Calculated properties

formula; case; method; remark; isotropic part of the 29Si hyperfine tensor at the atom with the largest spin, charge state 0 [MHz]
nitrided SiO2 on Si(001); Si dangling bond (backed by three Si, a model of the Pb1 centre) near the interface, 0.6 Å into the Si from interface 2; HSE; "one site in one model; this method missed its lab check"; -315.8
an N vacancy near the interface of Si2N2O on Si(001); 3.2 Å into the amorphous Si2N2O from interface 2, at a site bonded to 3 Si; HSE; "one site in one model; this method missed its lab check"; -856.8